## aluminum- and titanium-doped Pca2_1 HfO2 with the two dopants on 6.25% and 3.12% of the cation sites respectively and 1.56% of the O sites vacant for charge compensation, 0 GPa, Hf29Al2TiO63 quasirandom supercell, single configuration, single domain, 1-axis on the long axis, 3-axis on the polarization vector as defined from cubic fluorite
GGA-PBEsol results
remark: not checked against measurements
C11: 320 GPa
C22: 381 GPa
C33: 390 GPa
C23: 131 GPa
C13: 103 GPa
C12: 131 GPa

## Pca2₁ HfO2 with 6.25% La on cation sites, compensated by vacancies on 1.56% of O sites, biaxially strained (-3%) (111) film, one Hf30La2O63 special quasi-random supercell, monodomain state, direction 1 the long axis and direction 3 the polar axis, with P measured from fluorite
GGA-PBEsol results
remark: not checked against measurements
C11: 396 GPa
C22: 380 GPa
C33: 385 GPa
C23: 137 GPa
C13: 142 GPa
C12: 168 GPa

## hexagonal wurtzite Al0.75Sc0.25N with a cation-site Ti fraction of 8.33% and an anion-site C fraction of 8.33%, cell and ions relaxed to zero stress, one Al32Sc12Ti4C4N44 SQS cell, single ferroelectric domain
r²SCAN results
remark: not checked against measurements
C11: 317 GPa
C12: 151 GPa
C13: 129 GPa
C33: 222 GPa
C44: 107 GPa

## wurtzite GaN with Sc on 4.17% of the cation sites, stress-free, one quasi-random Ga46Sc2N48 cell, single domain
r²SCAN results
remark: not checked against measurements
C11: 349 GPa
C12: 133 GPa
C13: 100 GPa
C33: 375 GPa
C44: 94 GPa

## gadolinium- and gallium-doped Pca2_1 Hf0.5Zr0.5O2 with the two dopants on 3.12% and 3.12% of the cation sites respectively and 1.56% of the O sites vacant for charge compensation, 0 GPa, Hf15Zr15GdGaO63 quasirandom supercell, single configuration, single domain, 1-axis on the long axis, 3-axis on the polarization vector as defined from cubic fluorite
r2SCAN+rVV10 results
remark: not checked against measurements
C11: 354 GPa
C22: 396 GPa
C33: 391 GPa
C23: 133 GPa
C13: 112 GPa
C12: 149 GPa

## wurtzite AlN with Zn on 12.5% of the cation sites and compensating vacancies on 4.17% of the N sites, stress-free, one quasi-random Al42Zn6N46 cell, single domain
GGA-PBEsol results
remark: not checked against measurements
C11: 321 GPa
C12: 122 GPa
C13: 99 GPa
C33: 308 GPa
C44: 92 GPa

## Pca2₁ Hf0.5Zr0.5O2 with 6.25% Al on cation sites, compensated by vacancies on 1.56% of O sites, biaxially strained (0%) (111) film, one Hf15Zr15Al2O63 special quasi-random supercell, monodomain state, direction 1 the long axis and direction 3 the polar axis, with P measured from fluorite
r2SCAN+rVV10 results
remark: not checked against measurements
C11: 327 GPa
C22: 392 GPa
C33: 397 GPa
C23: 132 GPa
C13: 99 GPa
C12: 128 GPa

## HfO2 (Pca2₁) doped with Ce at 6.25% of the cation sublattice, biaxially strained (+3%) (111) film, one Hf30Ce2O64 special quasi-random supercell, monodomain state, direction 1 the long axis and direction 3 the polar axis, with P measured from fluorite
GGA-PBEsol results
remark: not checked against measurements
C11: 223 GPa
C22: 349 GPa
C33: 349 GPa
C23: 100 GPa
C13: 52 GPa
C12: 73 GPa